crystal & symmetry & system & theory & energy of a vacancy of S in a face [eV] \\
\hline
Bi3InS6 & R3m & - & r2SCAN+rVV10 & 1.13 \\
HfS2 (hafnium(IV) sulfide) & P-3m1, trigonal & element: S & DFT-r2SCAN & 4.34 \\